Simulation summary

Crystal	Symmetry	Method	Remark	Density of states N(E) averaged over approximately E_F ± 0.4 eV [states/eV per atom]
Pt5NiP	P4/mmm	r²SCAN	not the ground state; doubtful	1.076